AM05 gives a slab cut parallel to the (11-20) plane of Zr2Zn2GaAl (with a thickness of about 8 Å) a DOS within ~0.2 eV of EF of 0.609 states/eV per atom.

MACE-MPA-0 (machine-learned potential) gives a (10-10)-oriented Al2GaB3N6 surface (P31m) (8.6 Å slab) an E_surf of 0.65 J m⁻².